Simulation summary

transition-state theory on HSE06-D3(BJ)//r2SCAN+rVV10 run on amorphous SiO2 with 4.1 OH per nm², reaction O-H* + Ru(tmm)(CO)3 → O-Ru(CO)3(tmm·H)* (Ru(tmm)(CO)3 = tricarbonyl(trimethylenemethane)ruthenium) at a full inhibitor layer of tris(dimethylamino)(methyl)silane (bound by SiMe(NMe2)3 + H* → SiC5H15N2* + C2H7N; 1.4 per nm²), less one molecule per cell,, 1.45 nm² cell, gas at 10 Pa (remark: not checked against measurements; one patch of a glass that a learned potential made; the slab has a lower form; with estimated vibrations) finished: activation energy of the reaction from the adsorbed state, from the local Arrhenius slope at 250 °C = 1.05 eV, log10 k_fwd (k_fwd in s⁻¹, adsorbed reactant) at 250 °C = 2.2, log10 of the backward rate constant (s⁻¹) at 250 °C = -0.2, log10 of forward reaction events per site per second at 250 °C, disregarding the reverse reaction = -4.1
transition-state theory on optB88-vdW//r2SCAN+rVV10 run on amorphous Al2O3 with 7.2 OH/nm², reaction O-[C6H15Si]* + MoCl5 → O-MoCl4* + [C6H15Si]Cl at a full inhibitor layer of butyl(dimethylamino)dimethylsilane (bound by SiMe2(nBu)(NMe2) + H* → SiC6H15* + C2H7N; 2.7 per nm²), supercell area 1.11 nm², p_gas = 10 Pa (remark: not checked against measurements; an unconfirmed saddle; one patch of a glass that a learned potential made; the slab has a lower form; with estimated vibrations) finished: activation energy of the reaction from the adsorbed state, from the local Arrhenius slope at 400 °C = 1.85 eV, log10 k_fwd (k_fwd in s⁻¹, adsorbed reactant) at 400 °C = -3.5, log10 of the backward rate constant (s⁻¹) at 400 °C = 3.7, log10 γ (γ = reaction probability per collision) at 400 °C = -15.0
transition-state theory on optB88-vdW//r2SCAN+rVV10 run on bare Ru(0001) surface, reaction Ru(PhEt)(Et-chd) → Ru(PhEt)* + Et-chd* (Ru(PhEt)(Et-chd) = (1-ethyl-1,4-cyclohexadiene)(ethylbenzene)ruthenium) at a full inhibitor layer of 3-hexyne (bound by hexyne → C6H9* + ½ H2; 3.2 per nm²), supercell area 1.57 nm², p_gas = 10 Pa (remark: not checked against measurements; a structure isn't fully relaxed; from a constrained structure, not a true saddle; its electronic state is in doubt; the inhibitors move aside, over an unknown barrier; with estimated vibrations) finished: activation energy of the reaction from the adsorbed state, from the local Arrhenius slope at 250 °C = 7.96 eV, log10 k_fwd (k_fwd in s⁻¹, adsorbed reactant) at 250 °C = -61.6, log10 γ (γ = reaction probability per collision) at 250 °C = -72.6
transition-state theory on optB88-vdW//r2SCAN+rVV10 run on amorphous HfO2 with 6.7 OH/nm², reaction Ru(chd)(CO)3 → Ru(chd)(CO)2* + CO (Ru(chd)(CO)3 = tricarbonyl(1,3-cyclohexadiene)ruthenium), supercell area 1.19 nm², p_gas = 10 Pa (remark: r2SCAN+rVV10 missed its lab check on sticking probabilities; one patch of a glass that a learned potential made) finished: activation energy of the reaction from the adsorbed state, from the local Arrhenius slope at 250 °C = 1.37 eV, log10 k_fwd (k_fwd in s⁻¹, adsorbed reactant) at 250 °C = -0.4, log10 of the backward rate constant (s⁻¹) at 250 °C = 10.7, log10 γ (γ = reaction probability per collision) at 250 °C = -8.4
transition-state theory on HSE06-D3(BJ)//r2SCAN+rVV10 run on amorphous Si3N4, surface groups: 4.3 NH2/nm² + 4.3 NH/nm², reaction [C6H4S]H* + RuO4 → [C6H4S]ORuO2(OH)* at a full inhibitor layer of benzenethiol (bound by PhSH + NH2* → C6H5S* + NH3; 3.4 per nm²), supercell area 1.16 nm², p_gas = 10 Pa (remark: not checked against measurements; its edge-sharing tetrahedra may be unusually reactive; one patch of a glass that a learned potential made; the slab has a lower form; with estimated vibrations) finished: activation energy of the reaction from the adsorbed state, from the local Arrhenius slope at 250 °C = 0.66 eV, log10 k_fwd (k_fwd in s⁻¹, adsorbed reactant) at 250 °C = 5.6, log10 of the backward rate constant (s⁻¹) at 250 °C = -12.3, log10 γ (γ = reaction probability per collision) at 250 °C = -7.4
transition-state theory on r2SCAN+rVV10 run on bare W(110) surface, reaction HfCp(OMe)3 → HfC8H12O3* + H* + H* (in which further bonds part too; HfCp(OMe)3 = (cyclopentadienyl)trimethoxohafnium), supercell area 1.13 nm², p_gas = 10 Pa (remark: this method missed its lab check on sticking probabilities; with estimated vibrations) finished: activation energy of the reaction from the adsorbed state, from the local Arrhenius slope at 250 °C = 0.28 eV, log10 of the pre-exponential factor for the reaction from the adsorbed state in s⁻¹ at 250 °C = 11.9, log10 k_fwd (k_fwd in s⁻¹, adsorbed reactant) at 250 °C = 9.2, log10 γ (γ = reaction probability per collision) at 250 °C = 0.0